[r2SCAN meta-GGA] Os4Sr11O24 (space group No. 15): magnetization M = 0.00 Bohr magnetons per atom
[r2SCAN meta-GGA] Fe2As3Se (space group No. 6) (remark: metallic, and in good metals electrons carry most of the heat): B/G = 1.19, longitudinal speed of sound = 5.67 km/s, S-wave velocity V_S = 3.57 km/s, average sound velocity = 3.93 km/s, Debye temperature = 467 K, lower limit of lattice thermal conductivity = 1.1 W m⁻¹ K⁻¹
[r2SCAN meta-GGA] Sb3O7 (space group Imma), 121Sb Mössbauer spectrum: average isomer shift relative to InSb = 4.34 mm/s
[r2SCAN meta-GGA] Al4GaAu3Y2 (space group No. 115): real part of the dielectric constant at a wavelength of 633 nm = -0.80, Im(ε) at 633 nm = 16